Calculated properties

Formula; Space group; System; Theory; Remark; Theoretical band gap [eV]; experimental value
SrMg5N2Sb2; I4/mmm; -; r²SCAN; -; 0.61; -
wurtzite zinc sulfide; -; P = 6 GPa; mBJ; -; 4.06; ZnS (2H, P63mc) at ambient pressure: band gap = 3.91 eV (2 K, gap at Gamma)
ZrSiP2; Pm; -; BEEF-vdW; -; 0.00; -
LaYRu2Co2B4; C222; -; HSE; -; 0.00; -
RuNiCu; P3m1; -; HSE; -; 0.00; -
Rh5Mg; Cmmm; -; r²SCAN; -; 0.00; -
Ru3As2; P-3m1; -; MS0; -; 0.00; -
Zr2AuCu; P4/mmm; -; HISS; -; 0.00; -
Zr3PdZn2; P4mm; -; GGA-PBEsol; -; 0.00; -
zinc-blende CdSe; F-43m; +2% biaxial strain in the (110) plane, other dimensions held; PBE0; -; 1.73; unstrained CdSe (sphalerite, F-43m): band gap = 1.7 eV (300 K, direct)
GeSnO3; R-3c; -; mTASK; -; 3.16; -
TiAlSi; P3212; -; HISS; -; 0.00; -
Mg2Sn2PAs3; C2; -; MGGAC; -; 1.97; -
Ag2CdGeSe4; I-42m; with the lattice vectors of Ag2CdSnSe4; HSE; -; 0.75; -
CsSrBiBr6; P312; -; DFT-LDA; doubtful: it relaxed to a cell whose proportions differ from the given one's by over 8%; 3.26; -
Ta3AlC2 MAX phase; -; +1.5% strain applied along the [0001] axis; GGA-PBEsol; -; 0.00; -
Rb2PtSe2; Immm; -; SOGGA; -; 0.90; -
orthorhombic silicon disulfide; -; -; HSE12s; -; 3.86; -
Tl2AlH5; P4/mmm; -; HSE12; -; 1.73; -
MgZnO2; P-3m1; -; r²SCAN; -; 2.59; Mg0.5Zn0.5O (alloy): band gap = 4.5 eV (film, metastable solid solution)
LaCr2Si2C; P4/mmm; -0.5% uniaxial strain along [001]; DFT-LDA; -; 0.00; -
HfZrGe2O8; I-4m2; -; r²SCAN; -; 5.09; -
YSc4InN6; P3m1; -; DD-r2SCANH; -; 1.44; -
AgAl3; C2/c; -; HISS; -; 0.00; -